First-principles data

Within HSE06, CaIr2B2 [Fddd, #70] is found to have a calculated band gap of 0.00 eV.

Within r2SCAN, ordered Ta0.5Nb0.5C [P63/mmc, #194] is found to have a formation energy of -0.62 eV per atom.